crystal & space group & case & theory & remark & result \\
\hline
near-interface C_O in an a-HfO$_2$/a-InGaZnO$_4$ stack & - & 3.1 Å from interface 1 on the amorphous InGaZnO$_4$ side & HISS & one site in one model; one charge is only metastable; includes a wider rearrangement of the stack; its depth differs with its charge; the same calculation in HSE06 missed its lab check & transition level above valence band of amorphous InGaZnO4 (+2/+1) 6.59 eV \\
gas-phase Cr(CO)$_4$(OH$_2$)⁺ production via e⁻ + Cr(CO)$_5$(OH$_2$) → Cr(CO)$_4$(OH$_2$)⁺ + CO + 2e⁻ & - & - & ωB97M-V//ωB97X-D3(BJ) & not checked against measurements; far from the other functionals; the double hybrid and the other functionals disagree; a ground state's spin is unsure & thermochemical threshold energy at 0 K 7.77 eV \\
zircon-type ZrSiO$_4$ & - & O-site N, N↑ − N↓ equivalent to 1 μB at q = +2 and 0 μB at q = +1, higher-lying local minimum at q = +2 & r2SCAN & one charge is never the lowest (negative U); the same atoms are lower as another defect; the spin is unsure; this method missed its lab check & transition level above valence band (+2/+1) 0.22 eV; transition level below conduction band (+2/+1) 5.02 eV \\
α-cristobalite SiO$_2$(101) with a single-silanol density of 4.9 nm⁻² & - & band of the Si-O stretch of OH bonded to Si (mixed with the bend of OH bonded to Si; motion of the slab's own bonds; one mode per cell) at the reacting site before the step Hf-O-H* + Hf(NMe2)4 → Hf-O-Hf(NMe2)3* + HNMe2 (earlier: HfCl4 binds at O-H and loses Cl as HCl, then H2O replaces the grafted group's Cl with OH, releasing HCl (three times)), 1.6 nm² supercell & r2SCAN+rVV10 & not checked against measurements & infrared intensity (per cell, field normal to the surface) 60 km/mol \\
Hf(NH$_2$)Br$_2$* dissociation to Hf(NH)Br$_2$* + H* on the HfN(100) surface exposing both Hf and N & - & - & optB88-vdW//rev-vdW-DF2 & the same calculation in rev-vdW-DF2 missed its lab check; the barrier may be too low, as DFT didn't follow the whole path & activation barrier from the adsorbed reactant 0.66 eV \\
solid Os(C11H16)(acac)2 (C11H16 has SMILES CC1=CCC2CC1CC=C2C) & - & molecular crystal, space group C2/c, 4 formula units per primitive cell, hypothetical packing copied from the Ru analogue & r2SCAN+rVV10//rev-vdW-DF2 & the same calculation in rev-vdW-DF2 missed its lab check on differences between like compounds & static sublimation energy (no vibrations) 135.4 kJ/mol; sublimation enthalpy at 298 K (estimated as the static energy minus 2RT) 130.4 kJ/mol \\
β-Si$_3$N$_4$(0001) covered with NH$_2$ (6.0 nm⁻²) and NH (6.0 nm⁻²) & - & band of the antisymmetric N-H stretch of weakly hydrogen-bonded NH2 bonded to Hf and Si (the higher in wavenumber of 2 such; one mode per cell) at the reacting site after the step N-HfCl2(NH2)* + NH3 → N-HfCl(NH2)2* + HCl (earlier: HfCl4 binds at N-H and loses Cl as HCl, then NH3 replaces the grafted group's Cl with NH2, releasing HCl), 1.5 nm² supercell & rev-vdW-DF2 & the product may have lower forms & mean length of the stretching bonds 1.021 Å \\
amorphous HfOF2 & - & reaction Hf* + PMe3(g) → Hf(PMe3)* at a top Hf atom (originally bonded to 6 F), 1.39 nm² cell & r2SCAN+rVV10 & not checked against measurements; one site of one small amorphous model & reaction energy of the ligand's uptake -1.30 eV \\
unsupported 6-cation-layer slab model of the (111) surface of cubic fluorite CeO$_2$ (Fm-3m) & - & 1×2 lateral cell (102 Å²), no adsorbates, 1 substitutional Zr at Ce sites, dopants in the film centre & r2SCAN+rVV10 & not checked against measurements & solution energy (taking up monoclinic ZrO2 and giving off fluorite CeO2) 0.584 eV per Zr; magnitude of the change on doping in the vacuum-level step 0.00 eV \\
an O vacancy holding one H in amorphous Ga-Sn-Zn oxide (Ga:Sn:Zn = 1:2:4) & - & - & r2SCAN & a learned potential made the glass; not checked against measurements & standard deviation over sites of the reaction energy per H of filling the vacancy from H2 gas (charge 0 when empty and +1 when filled, Fermi level at the conduction band minimum) 0.27 eV; standard deviation over sites of the reaction energy per H of filling the vacancy from H2 gas (charge +2 when empty and +1 when filled, Fermi level at the conduction band minimum) 0.34 eV \\
monoclinic gallia & - & Ga-site Mg paired with Ga-site Hf, charge +1, spin 1/2, on the Ga site with 6 O at a mean 2.00 Å and the Ga site with 6 O at a mean 2.00 Å, about C1 symmetry, nucleus: Ga with 4 O at 1.81 to 1.92 Å, 1.92 Å from the atom with the most spin & DD-PBE0 on HSE06 geometries & the isotropic part lacks core polarization & isotropic ⁶⁹Ga hyperfine coupling a -74.8 MHz; axial ⁶⁹Ga hyperfine coupling b (A∥ = a + 2b) 2.12 MHz \\
hexagonal molybdenum(IV) telluride & - & Mo-site Fe, optimal growth conditions for doping, Fe at -0.1 eV and Mo at -0.72 eV on a chemical-potential scale where the pure elements are 0 & r2SCAN+rVV10 with HSE06 band edges & a lower state may be missing; not checked against measurements & formation energy with Fermi level at valence band top (charge +2) 1.05 eV \\
the reaction RhCl(PF3)2* → Rh(PF3)2* + Cl* on Rh(111) precovered with 7.6 CO per nm² & - & 1.57 nm² cell & harmonic transition-state theory on r2SCAN+rVV10//rev-vdW-DF2 & the same calculation in rev-vdW-DF2 missed its lab check on clean surfaces' barriers; the slab's lower magnetic state isn't used; may be too fast, as any rise to the separated fragments isn't counted & log10 of the forward rate constant in s⁻¹ (200 °C) 11.0; log10 of the forward rate constant in s⁻¹ (300 °C) 11.3; log10 of the forward rate constant in s⁻¹ (400 °C) 11.5; log10 of the reaction probability per collision from the gas (300 °C, if the layer doesn't block it) 0.0 \\
one Cd atom on free-standing monolayer 1H-WSe2 with O in place of one Se of the upper face & - & - & rev-vdW-DF2 on r2SCAN+rVV10 geometries & the same calculation in r2SCAN+rVV10 missed its lab check & binding energy (at its deepest site, against the free atom, positive if bound) 0.30 eV; energy relative to the free atom (at the transition state for passing through) 5.75 eV; energy relative to an adatom on the pristine sheet (at its deepest site) -0.14 eV; energy relative to an adatom on the pristine sheet (at the transition state for passing through) 5.91 eV \\
GaN (gallium(III) nitride) & - & Ga-site Fe paired with Ga-site Al, charge 0, spin 5/2, about C1 symmetry, nucleus: Ga with 4 N at 1.94 to 1.95 Å, 3.18 Å from the atom with the most spin, the lower in isotropic coupling's size of 2 such & r2SCAN on HSE06 geometries & - & quadrupole coupling eQVzz/h of ⁶⁹Ga 3.65 MHz; net spin on the atom (in its Voronoi cell) 0.010 electrons \\
VN (vanadium mononitride) & P$\bar{6}$m2 & Ag impurity, chemical potentials bounded by the elemental phases or spontaneous vacancy formation, competing compounds not considered & RPBE on r2SCAN geometries & the same calculation in r2SCAN missed its lab check; this route is in doubt & equilibrium activation energy of diffusion by V vacancies, from its most stable site (V-rich) 6.21 eV; equilibrium activation energy of diffusion by N vacancies, from its most stable site (V-rich) 5.61 eV; equilibrium activation energy of diffusion by V vacancies, from its most stable site (N-rich) 4.26 eV; equilibrium activation energy of diffusion by N vacancies, from its most stable site (N-rich) 11.44 eV \\
HCOOH adsorbed on (0001)-oriented ruthenium after prior adsorption of 1.3 C₅H₅ groups per nm² & - & 1.59 nm² surface supercell & optB88-vdW//rev-vdW-DF2 & the same calculation in rev-vdW-DF2 missed its lab check on clean surfaces & adsorption energy (negative if bound) -0.87 eV \\
clean Al(111) surface & - & Si atom (in SiH2; bonded to 2 H, and to 2 Al of the surface) of the adsorbed product of the step SiH3* → SiH2* + H* (earlier: SiH4 dissociates at its bond to H), adsorption density 0.91 nm⁻² & PBEsol ΔSCF on r2SCAN+rVV10 geometries & not checked against measurements; the product may have lower forms & core-level Si 2p3/2 binding-energy shift (relative to Si bonded to 4 H in gaseous SiH4, after adding the adsorbate-free surface's work function) -3.99 eV \\
sphalerite-type AlN with Be and Ti occupying 12.5% and 12.5% of the cation sublattice, respectively & - & fully relaxed, single Al$_{36}$Be$_6$Ti$_6$N$_{48}$ SQS & r2SCAN+rVV10 & not checked against measurements & energy relative to the wurtzite phase 30.8 meV per formula unit \\
amorphous In-Ga-Zn-O (In:Ga:Zn = 1:2:1) & - & Ga atom (bonded to 4 O; 3.53 Å from the defect) at interstitial H (charge +1; as a hydroxyl; nearest metals Ga at 2.5 Å, In at 2.7 Å, In at 3.0 Å, Zn at 3.0 Å and Ga at 3.1 Å) & r2SCAN & not checked against measurements; a learned potential made the glass; without the cell's charged background, about 0.2 eV higher per unit of positive charge; with the core hole its sign may differ & initial-state Ga 1s binding-energy shift (relative to its element's mean in the defect-free film) -0.19 eV; initial-state Ga 1s binding-energy shift (relative to the same atom without the defect) 0.10 eV \\
amorphous In-Zn oxide (In:Zn = 2:1) & - & In atom (bonded to 6 O; 2.78 Å from the defect) at an O vacancy (charge +2; the missing O was bonded to 4 In; nearest metals In at 2.3 Å, In at 2.4 Å, In at 2.5 Å, In at 2.8 Å and Zn at 3.4 Å) & r2SCAN & not checked against measurements; a learned potential made the glass; without the cell's charged background, about 0.2 eV higher per unit of positive charge; with the core hole its sign may differ & initial-state In 1s binding-energy shift (relative to its element's mean in the defect-free film) 0.27 eV; initial-state In 1s binding-energy shift (relative to the same atom without the defect) 0.07 eV \\
amorphous ternary oxide containing indium and gallium in a mole ratio of 3 to 1 & - & O atom (bonded to 2 In and 1 Ga; to 3 In and 1 Ga without the defect; 3.27 Å from the defect) at interstitial H (charge +1; as a hydroxyl; nearest metals In at 2.7 Å, In at 2.7 Å, In at 2.8 Å, In at 2.9 Å and In at 3.0 Å) & HSE06 on r2SCAN geometries & such values missed their lab check; a learned potential made the glass; includes a lasting rearrangement of the glass & quadrupole coupling C_Q of ¹⁷O 5.03 MHz \\
pristine α-Al$_2$O$_3$(0001) & - & etch step COF2(g) → COF (on 1 Al and 1 O) + F (on 1 Al), with the surface's Al-Al, Al-O and Al-O parted (COF2 breaking its C-F bond), 1.37 nm² supercell & RPBE//r2SCAN+rVV10 & not checked against measurements; a higher saddle may lie on the way; a lower path may exist & activation barrier (from the adsorbed state) 0.62 eV; transition-state energy (relative to the separated reactants) 0.28 eV; reverse barrier 2.58 eV \\
Ir migration along the Ti-terminated Rh(111)/TiN(111) coincidence interface & - & 16:13 coincidence cell, rotation angle 13.9°, TiN strained by -0.4% and -0.4% & r2SCAN & this method missed its lab check; an idealized interface; metastable, as the host can rebuild around the defect & segregation energy from its most stable site in bulk Rh (negative if bound) -0.07 eV \\